Crystal, Space group, System, Functional, Remark, Result
a (111) superlattice of perovskite CaTiO3 and CaZrO3, -, "2 and 2 cation planes in turn, stress-free", GGA-PBEsol, not checked against measurements, energy measured from the phase-separated perovskites 0.5 CaTiO3 + 0.5 CaZrO3 71.6 meV per formula unit
(110) face of bare copper, -, "ordered monolayer of the thiol C8H18S (R-SH → RS* + ½ H2, R = octyl)", r2SCAN+rVV10 on rev-vdW-DF2 geometries, this kind of calculation missed its lab check; without the metal adatoms that real thiolates bind, "optimal packing density among 3.72, 4.46 and 5.58 (lowest energy per molecule) 4.46 molecules/nm²"
Ru atom dissolved interstitially in amorphous ZrSiO4, -, "charge state +4, EF at midgap, averaged over the lowest-energy site of each cell", HSE06 on r2SCAN geometries, not checked against measurements; a learned potential made the glass, solution energy relative to a free Ru atom -1.55 eV
reaction Co(acac)3* → Co(acac)2* + acac* on Si-terminated CoSi2(111) precovered with 6.1 H per nm², -, "1.49 nm² cell, acac: acetylacetonate", RPBE//rev-vdW-DF2, DFT didn't follow the whole path; the clean surface's value is doubtful, "change in apparent activation energy relative to the clean surface, both measured from the gas phase 0.51 eV"
amorphous In-Ga-Zn oxide (In:Ga:Zn = 3:1:1), -, "O atom (bonded to 4 In at 2.13 to 2.35 Å), defect-free, quenched sample 8", r²SCAN, such values missed their lab check; a learned potential made the glass, C_Q (e²qQ/h) of ¹⁷O 2.64 MHz; quadrupolar asymmetry parameter ηQ 0.17
the reaction Ni(tmeda)(C2H4)Cl* → Ni(tmeda)Cl* + C2H4* on Al-terminated NiAl(100), -, tmeda: tetramethylethylenediamine, harmonic transition-state theory on RPBE//rev-vdW-DF2, an earlier saddle may be higher; further bonds break past the saddle, "log10 of the reverse rate constant in s⁻¹ at 300 °C, per site at unit coverages -3.4"
α-quartz silica, -, "tin incorporated on the silicon sublattice complexed with phosphorus incorporated on the silicon sublattice, charge 0, spin 1/2, about C1 symmetry, nucleus: O with 1 Si at 1.60 Å and 1 Sn at 2.02 Å, 2.02 Å from the atom with the most spin", PBEsol on HSE06 geometries, -, isotropic hyperfine interaction with the oxygen-17 nucleus -81.4 MHz; anisotropic part b of the ¹⁷O hyperfine interaction (A∥ = a_iso + 2b) -30.3 MHz; electric quadrupole interaction constant eQV_zz/h of O-17 3.95 MHz; spin density integrated over the atom's Voronoi cell 0.186 electrons
adsorbed CH3 on the mixed Co/Si-terminated (100) surface of CoSi with a CH3 precoverage of 6.8 per nm², -, lateral cell area: 1.17 nm², optB88-vdW//rev-vdW-DF2, "the same calculation in rev-vdW-DF2 missed its lab check on clean surfaces; the layer rearranges into a higher form than its reference, and a lower one may exist", adsorption energy (negative values indicate binding) -1.56 eV; change in adsorption energy relative to the clean surface (positive = weaker binding) 0.68 eV
gas-phase dissociative ionization e⁻ + NiCpF → NiCp + F⁺ + 2 e⁻, -, -, CCSD(T)//ωB97X-D3(BJ), not checked against measurements, thermodynamic threshold energy at 0 K 22.57 eV
gallium arsenide, -, "sulfur incorporated on the arsenic sublattice complexed with beryllium incorporated on the gallium sublattice, charge 0, atom: Be with 1 S at 2.29 Å and 3 As at 2.30 Å, part of the defect", PBEsol ΔSCF on r2SCAN geometries, "such values missed their lab check, which had only other elements; one k-point can split like atoms by about 0.3 eV; less sure, as charge may have moved towards the hole", ΔEB(Be 1s) relative to Be_Ga (q = -1) 0.77 eV
magnesium aluminate spinel, #227, "cerium incorporated on the aluminum sublattice, using elemental reference phases for the atomic chemical potentials", r2SCAN with HSE06 band edges, not converged with the cell's size; not checked against measurements, defect formation energy with EF halfway between the VBM and CBM 2.21 eV; most stable charge state with the Fermi level at midgap 1 e
the reaction 5 Sc(N(CH3)2)3(g) + 9/2 SiCl4(g) → Sc5Si3(s) + 11 CH3NCH2(g) + 3/2 SiCl2(g) + 4 HCN(g) + 4 CH4(g) + 15 HCl(g), -, -, ωB97M-V with measured sublimation enthalpies and rev-vdW-DF2's formation energy of the solid, this method missed its lab check, 298 K reaction enthalpy 26.52 eV